Computed values

r2SCAN+rVV10 run on clean TiN(100) surface, reaction ethanedithiol → C2H5S2* + H* (by S-H scission, with the H going to the surface's N; ethanedithiol = 1,2-ethanedithiol), 1.16 nm² surface unit cell finished: qB(reacting Ti, TS) from Bader charge analysis = 1.84 e, qB(reacting N, TS) from Bader charge analysis = -1.75 e, qB(reacting S, TS) from Bader charge analysis = -0.39 e, qB(reacting H, TS) from Bader charge analysis = 0.26 e